Computed values

Calculations on H_i near the Si3N4/GaN interface, both polar faces of GaN (Si3N4 on N-face GaN(000-1), interface 2, 4.9 Å deep in the GaN, 1 N neighbours for q = +1, 3 Ga for q = -1) with HSE06 hybrid DFT (remark: one site in one model; one charge is only metastable; this method missed its lab check; includes rebonding) yield an offset ΔQ of the potential energy minima in the configuration coordinate diagram, +1/-1 of 8.1 amu^½ Å.
With r2SCAN meta-GGA, we obtain for a complex of a C atom occupying an O lattice site and a La atom occupying a Hf lattice site in m-HfO2 (O site with 3 Hf ligands, mean bond length 2.08 Å, net spin moment 0 μB when the charge is +3 and 1 μB when it is +2) (remark: it has rearranged away from the named sites) a generalized coordinate change ΔQ, charge states +3/+2 of 2.63 amu^½ Å and a peak atomic displacement for the +3/+2 charge-state pair of 0.18 Å.
With HISS, we obtain for a B atom occupying a Be lattice site in alpha-BeO (net spin moment: 0 μB for charge +1, 1 μB for charge 0) (remark: one charge is never the lowest (negative U)) a generalized coordinate change ΔQ, charge states +1/0 of 2.81 amu^½ Å and a peak atomic displacement for the +1/0 charge-state pair of 0.68 Å.
With HISS, we obtain for a Cl atom occupying a S lattice site in 2H-MoS2 (net spin moment: 0 μB for charge +1, 1 μB for charge 0) a generalized coordinate change ΔQ, charge states +1/0 of 1.89 amu^½ Å and a peak atomic displacement for the +1/0 charge-state pair of 0.17 Å.
With HSE06 hybrid DFT, we obtain for substitutional N on an O site near the amorphous HfO2/amorphous InGa3Zn2O8 interface (1.1 Å from interface 1 in a-HfO2, coordinated by 3 Hf) (remark: one site in one model; a metastable level; includes a wider rearrangement of the stack; not converged with the cell's size; this method missed its lab check; includes rebonding) an offset ΔQ of the potential energy minima in the configuration coordinate diagram, +3/+2 of 25.8 amu^½ Å.
With DD-r2SCAN, we obtain for a complex of a Ga-site vacancy and the F interstitial in wurtzite GaN (space group #186) (net spin moment: 1 μB for charge +1, 2 μB for charge 0) (remark: the spin is unsure; may be a broken-symmetry spin state; the same atoms are lower as another defect) a generalized coordinate change ΔQ, charge states +1/0 of 2.05 amu^½ Å and a peak atomic displacement for the +1/0 charge-state pair of 0.22 Å.
Calculations on a Cu atom occupying an Al lattice site in rhombohedral perovskite LaAlO3 (net spin moment: 1 μB for charge +1, 2 μB for charge 0) with HSE06 hybrid DFT yield a generalized coordinate change ΔQ, charge states +1/0 of 1.84 amu^½ Å and a peak atomic displacement for the +1/0 charge-state pair of 0.10 Å.
With HSE06 hybrid DFT, we obtain for a complex of substitutional C and the Fe interstitial in Si-I (μ_tot(q = +1) = 3 μB, μ_tot(q = 0) = 2 μB, q = 0 in a metastable atomic configuration) (remark: the pair isn't bound at some charges) a generalized coordinate change ΔQ, charge states +1/0 of 1.18 amu^½ Å and a peak atomic displacement for the +1/0 charge-state pair of 0.06 Å.
With r2SCAN meta-GGA, we obtain for O on Sb's site in zinc-blende GaSb (space group F-43m) (net spin 0 μB at charge +1 and 1 μB at charge 0) (remark: one charge is never the lowest (negative U)) a generalized coordinate change ΔQ, charge states +1/0 of 5.30 amu^½ Å and a peak atomic displacement for the +1/0 charge-state pair of 0.57 Å.
Calculations on C in place of Si close to the boundary between the SiO2 film and the 4H-SiC(1-100) substrate (depth 0.3 Å on the 4H-SiC side of interface 2, 3C+1O coordination) with HSE06 hybrid DFT (remark: one site in one model; includes a wider rearrangement of the stack; this method missed its lab check; includes rebonding) yield an offset ΔQ of the potential energy minima in the configuration coordinate diagram, +2/0 of 16.6 amu^½ Å.
Calculations on a Pt atom occupying a Ga lattice site in zinc-blende GaP (net spin moment: 1 μB for charge -2, 0 μB for charge -3) with DD-r2SCAN yield a generalized coordinate change ΔQ, charge states -2/-3 of 2.38 amu^½ Å and a peak atomic displacement for the -2/-3 charge-state pair of 0.10 Å.
Calculations on an Ag atom occupying a Hf lattice site in HfZrO4 (space group #7) (net spin moment: 0 μB for charge -1, 1 μB for charge -2) with HISS yield a generalized coordinate change ΔQ, charge states -1/-2 of 2.06 amu^½ Å and a peak atomic displacement for the -1/-2 charge-state pair of 0.16 Å.
With r2SCAN meta-GGA, we obtain for an Ag atom occupying an In lattice site in cubic In2O3 (In site with 6 O ligands, mean bond length 2.19 Å, net spin moment 0 μB when the charge is 0 and 1 μB when it is -1) a generalized coordinate change ΔQ, charge states 0/-1 of 1.87 amu^½ Å and a peak atomic displacement for the 0/-1 charge-state pair of 0.19 Å.
With HSE06 hybrid DFT, we obtain for a vanadium atom occupying a La lattice site in hexagonal La2O3 (net spin moment: 0 μB for charge +2, 1 μB for charge +1) a generalized coordinate change ΔQ, charge states +2/+1 of 2.99 amu^½ Å and a peak atomic displacement for the +2/+1 charge-state pair of 0.19 Å.
Calculations on a Hg atom occupying a Sn lattice site in cassiterite (SnO2) (net spin moment: 1 μB for charge +1, 2 μB for charge 0) with DD-r2SCAN yield a generalized coordinate change ΔQ, charge states +1/0 of 1.65 amu^½ Å and a peak atomic displacement for the +1/0 charge-state pair of 0.13 Å.
Calculations on an interface-near V_Si beneath pseudomorphically strained Ge on Si(001) (Δz = 2.1 Å into Si from interface 1, site with coordination 4 (all Si)) with HSE06 hybrid DFT (remark: one site in one model; one charge is only metastable; the defect moves or rebonds away from this site; a nearby site is lower; this method missed its lab check) yield an offset ΔQ of the potential energy minima in the configuration coordinate diagram, -1/-2 of 9.2 amu^½ Å.